First-principles data

[DD-PBE0 on HSE06 geometries] α-quartz germanium dioxide [P3121], Al_Ge, charge 0, spin 1/2, about C1 symmetry, nucleus: Ge with 4 O at 1.72 to 1.82 Å, 1.82 Å from the atom with the most spin (remark: HSE06, which gave the structure, may spread the hole too far): ⁷³Ge quadrupolar coupling constant = -42.3 MHz, net spin within the atom's Voronoi cell = -0.009 electrons
[ωB97X-D3(BJ)] intermediate in the gas-phase ligand metathesis RhHF5 + SiH4 → RhH2F4 + SiH3F, quartet state, no reacting bonds besides the old Rh-F and the new Si-F: silicon–fluorine distance for the bond that the reaction forms = 1.65 angstrom, Mayer bond order for the silicon–fluorine bond established in the course of the reaction = 0.86
[r²SCAN-D4/SMD//B3LYP-D4] aqueous silicon oxynitride etch step in which water breaks the Si-O bond of the model cluster Si(NH2)2(OH)-OSiH3 with the help of NH3, microsolvated by 3 extra waters, 1 mol/L etchant, associative route (remark: this method missed its lab check): Gibbs free energy of association of the separated reactants into the reactant complex at 25 °C = 11.6 kJ/mol, ΔG at 25 °C from the separated reactants to the first transition state (Si–O bond formation with hydrogen transfer) = 41.6 kJ/mol, Gibbs free energy of the first intermediate (adduct) relative to the separated reactants at 25 °C = -1.3 kJ/mol, Gibbs free energy of the second transition state (H transfer) relative to the separated reactants at 25 °C = 8.3 kJ/mol, Gibbs free energy change from the separated reactants to the second intermediate, an adduct, at 25 °C = -25.7 kJ/mol, G(TS3, 2 H transfers) − ΣG(isolated reactants) at 25 °C = 14.6 kJ/mol
[HSE06-D3(BJ)//r²SCAN+rVV10] amorphous SiO2 with an areal fluorine density of 4.1 atoms/nm², etch step (*O)2SiF2 + NF3(g) → (*O)SiF3 + *ONF2 (NF3 breaking the Si-O back bond), central Si with r(Si–F) = 1.56, 1.58 Å and r(Si–O) = 1.60, 1.61 Å before reaction, scissile bond 1.61 Å, A_cell = 1.45 nm² (remark: one edge is a state of the slab's back; one patch of a glass that a learned potential made; one site of one small amorphous model; the surface is metastable, as it has a lower form): calculated initial thin-slab band gap including surface states = 7.63 eV, slab HOMO energy vs. vacuum before the reaction step = -9.82 eV, pre-reaction lowest unoccupied energy level of the slab with respect to vacuum = -2.19 eV, calculated thin-slab energy gap with the products still on the surface, taking surface states into account = 7.20 eV
[DFT (PBEsol)] copper dialuminide [I4/mcm], random substitution of aluminum by magnesium, concentration 9% on the aluminum sublattice, 6.2 per 100 sites overall: typical Mg–Mg NN distance = 3.77 angstrom, typical nearest-neighbor distance from Mg to Cu = 2.62 angstrom, typical nearest-neighbor distance from Mg to Al = 2.86 angstrom, typical Cu–Cu NN distance = 2.40 angstrom, typical nearest-neighbor distance from Cu to Al = 2.53 angstrom, typical Al–Al NN distance = 2.71 angstrom
[r²SCAN-D4//ωB97X-D3(BJ)] gas-phase dissociative ionization e⁻ + AlCl2(hmds) → AlCl(hmds)⁺ (rearranged) + Cl + 2 e⁻, hmds: bis(trimethylsilyl)amido (remark: not checked against measurements): thermochemical onset at 0 K = 11.01 eV
[HSE06 on r²SCAN geometries] amorphous InGaZnO4 (a-InGaZnO4), O atom (bonded to 1 In, 1 Ga and 2 Zn; 2.86 Å from the defect) at an O vacancy with one H 2.3 Å away (charge +1; as H on metal; the missing O was bonded to 1 In, 1 Ga and 2 Zn; the metals nearest to the vacant site are Ga at 2.0 Å, Zn at 2.2 Å, Zn at 2.4 Å, In at 3.0 Å and Ga at 3.1 Å) (remark: such values missed their lab check; a learned potential made the glass): oxygen-17 quadrupolar coupling C_Q = 3.33 MHz
[DD-PBE0] interstitial H in amorphous In-Sn-O with an In/Sn atomic ratio of 1/1, mean of the values at the individual sites (remark: a learned potential made the glass; not checked against measurements; some of its traps are shallow in r2SCAN, and may ionise in a larger cell): total energy of the O–H configuration with two electrons trapped nearby minus that of the hydride, both at charge -1 = -1.14 eV
[harmonic transition-state theory on optB88-vdW//rev-vdW-DF2] surface step Si2H6* + Cl* → SiH3SiH2* + HCl* on the Si/Ti-terminated (131) surface of C54 TiSi2, indexed with a < b < c (remark: the same calculation in rev-vdW-DF2 missed its lab check on barriers; only an estimate, as no saddle converged; a reactant or product has no intact minimum): log10 of the site-normalized forward rate constant in s⁻¹ at unit coverages, 200 °C = -10.6, log10 of the site-normalized forward rate constant in s⁻¹ at unit coverages, 300 °C = -6.4, log10 of the site-normalized forward rate constant in s⁻¹ at unit coverages, 400 °C = -3.4
[DD-PBE0 on HSE06 geometries] HfO2 [Pca21], Al on Hf's site next to a vacancy of O, charge +2, spin 1/2, on the O site with 4 Hf at a mean 2.18 Å, about C1 symmetry, nucleus: O with 1 Al at 1.96 Å and 2 Hf at 2.05 to 2.17 Å, 2.38 Å from the atom with the most spin (remark: the electron may be partly the host's own): ¹⁷O Fermi contact term = -35.9 MHz, ¹⁷O anisotropic HFCC A_aniso (A∥ = A_iso + 2A_aniso) = -32.4 MHz, ¹⁷O quadrupole coupling constant = -2.33 MHz, net spin within the atom's Voronoi cell = 0.195 electrons
[r²SCAN molecular dynamics] Br/Mo(110) at a coverage of 10.7 atoms/nm², recoil ejection of Br from the surface, outermost Br coordinated to 1 Mo of the surface, one run after a 2.502 eV kick straight out along the normal, lateral cell area 0.84 nm², 0 K (remark: the fragment may still share charge with the slab where its flight was stopped): potential energy change at 23.08 fs = 0.26 eV, potential energy change at 43.15 fs = 0.56 eV, potential energy change at 69.83 fs = 0.85 eV, potential energy change at 100.22 fs = 1.11 eV, potential energy change at 128.87 fs = 1.37 eV, potential energy change at 164.87 fs = 1.64 eV
[harmonic transition-state theory on RPBE//rev-vdW-DF2] reaction HfH(cyclo[CCHCHCHCH])Cl* → HfHCl* + cyclo[CCHCHCHCH]* on Hf/N-terminated HfN(100) (remark: DFT didn't follow the whole path): log10 k_f(200 °C) in s⁻¹ = -12.8, log10 k_f(300 °C) in s⁻¹ = -8.3, log10 k_f(400 °C) in s⁻¹ = -5.2, common logarithm of the rate constant of the back reaction in s⁻¹ per site, at 300 °C and unit coverages = 6.3
[B3LYP-D4/C-PCM] HF-assisted aqueous peroxyacetic acid oxidation of Si-H in the Si(SiH3)(OH)2-H model cluster of silicon, 3 more explicit waters, c(etchant) = 1 mol/L, etchant preassembled, oxidation in multiple steps (remark: this method missed its lab check): ΔG(lower → upper point) at T = 25 °C using the barrier-determining pair from ωB97M-V = 77.7 kJ/mol
[r2SCAN meta-GGA] In2O3 (cubic, Ia-3) with a substitutional Ge content of 4.8×10²⁰/cm³ (1.56% of In lattice sites), charge-neutral periodic doping, site bonded to 6 oxygen atoms, cell fixed to the undoped r2SCAN lattice, dopant site symmetry -3, no spin-orbit interaction (remark: not checked against measurements; another form is close in energy, and other methods may prefer it): ε_F − ε_c = 0.847 eV
[DD-PBE0 on HSE06 geometries] gallium nitride, nearest-neighbor V_Ga–Sc_Ga pair, charge -1, spin 1, about Cs symmetry, nucleus: Ga with 4 N at 1.92 to 1.94 Å, 1.93 Å from the atom with the most spin, mean of 2 alike (remark: the isotropic part lacks core polarization): isotropic hyperfine parameter a(⁶⁹Ga) = -46.2 MHz, b(⁶⁹Ga) (axial hf term, A∥ = a + 2b) = 1.69 MHz
[HSE06 on r²SCAN geometries] amorphous 3:2:1 indium-gallium-zinc oxide, In atom (bonded to 6 O at 2.11 to 2.23 Å), defect-free, melt-quenched sample 5 (remark: such values missed their lab check, which had only other elements; a learned potential made the glass; the sign means little, as η is near 1): ¹¹⁵In nuclear quadrupole coupling constant (C_Q) = -58 MHz
[r2SCAN meta-GGA] carbon substituting for silicon with added hydrogen close to the interface between Si3N4 and Si(001), located in Si, interface 1 at a distance of 3.8 Å (remark: one site in one model; not checked against measurements): binding energy of H relative to a free H atom (positive if bound), charge state 0 before and after binding = 2.19 eV, binding energy E_b with respect to a free H atom (E_F at the Si VBM, E_b > 0 if bound) = 3.12 eV, binding energy referenced to a single H atom in vacuum (Fermi level midway between the Si VBM and CBM, positive for exothermic binding) = 2.74 eV, binding energy relative to an isolated H atom with the Fermi level at the Si conduction band minimum (positive = bound) = 2.36 eV
[HSE06 at r²SCAN's lattice] diamond cubic Si [Fd-3m], S on Si's site, charge +2, Td symmetry: S–Si separation averaged over 4 neighbours of the defect's sulfur atom (64-site supercell, single-k-point sampling) = 2.426 angstrom
[HSE06 on r²SCAN geometries] amorphous 4:1:1 indium-gallium-zinc oxide, O atom (bonded to 1 In, 1 Ga and 1 Zn; to 2 In, 1 Ga and 1 Zn without the defect; 1.79 Å from the defect) at an O vacancy (charge +2; the missing O was bonded to 3 In and 1 Ga; nearest metals Ga at 2.3 Å, In at 2.6 Å, In at 2.6 Å, In at 2.6 Å and Zn at 2.7 Å) (remark: such values missed their lab check; a learned potential made the glass): oxygen-17 quadrupolar coupling C_Q = -3.50 MHz
[HSE06 hybrid DFT] β-silicon carbide, Ag_Si, ground-state configuration in each charge state (remark: not checked against measurements): Ω_rel for q = +1 with E_F at the valence-band maximum = 8.0 Å³, defect relaxation volume in charge state +1 at E_F = E_CBM = 7.6 Å³, slope of defect formation energy vs. (001) biaxial tensile strain, charge state +1, Fermi level at VBM = -153 meV/%, strain sensitivity of the defect formation energy under [110] uniaxial tensile stress, signed minimum over orientations (q = +1, Fermi level at VBM) = -105 meV/%, max. dE_f/dε over orientations (uniaxial stress ∥ [110], tensile ε > 0, q = +1, E_F = E_VBM) = -57 meV/%
[PBE0-D3(BJ)/SMD//B3LYP-D4] Ti-N bond cleavage of TiF3-NH2 by aqueous HO2⁻ with retention of its O-O bond, as a cluster model of the oxidised surface of a nitride of Ti, 3 extra explicit H2O, [etchant] = 1 M, incoming ligand coordinates to the metal first (remark: this method missed its lab check; includes the metal's uptake of water; the metal may hold too few waters): Gibbs free energy of association of the separated reactants into the reactant complex at 25 °C = -136.8 kJ/mol, Gibbs free energy of the first transition state (Ti-O bond formation) relative to the separated reactants at 25 °C = -106.9 kJ/mol, ΔG(INT) relative to isolated reactants (bond unbroken, new metal-bound group other than H₂O, T = 25 °C) = -131.7 kJ/mol, ΔG‡(TS2) with respect to the separated reactants for Ti–N bond scission at 25 °C = -100.1 kJ/mol, G(product complex) − G(separated reactants) at 25 °C = -166.8 kJ/mol
[r²SCAN+rVV10] carbon-doped polar orthorhombic ZrO2 (space group Pca2_1), C on 1.56% of anion sites, compensating V_O on 1.56% of O sites, mechanically free, Zr32CO62 cell, monodomain, long axis as 1, polarization as 3, sign of P taken from the fluorite reference: frozen-ion piezoelectric constant e33 = 0.61 C/m², e33 (internal-strain contribution) = -1.81 C/m², clamped-ion component C33 of the elastic tensor = 435 GPa
[TASK] vacant O site near the boundary between Al2O3 and In0.5Ga0.5As(110), within the amorphous Al2O3 network, 0.3 Å beyond interface 1, where the upper (110) surface of In0.5Ga0.5As joins it (remark: one site in one model; one charge is only metastable; includes a wider rearrangement of the stack; the carrier is trapped on other atoms nearby; the same calculation in HSE06 missed its lab check): trap energy E_T − E_V for the +1/0 transition, with respect to the In0.5Ga0.5As valence band = -0.21 eV
[r²SCAN on HSE06 geometries] zinc-blende SiGe [F-43m], Nb on Si's site, an ordered alloy, charge 0, spin 1/2, about D2d symmetry, nucleus: Nb with 4 Ge at 2.54 Å, part of the defect and with the most spin (remark: transition-metal guests' couplings missed their lab check; much of the isotropic part may be the PAW potential's error; the PAW potential put a test molecule's isotropic part far off; the orbital term is left out, and may be large; in a test radical the isotropic part was over 25% off the all-electron value): A_iso(⁹³Nb) = -12.5 MHz